Computed values

Q: What does mBJ give for Lu2HfSiO7 in Cm?
A: The average electron effective mass is 0.53 mₑ.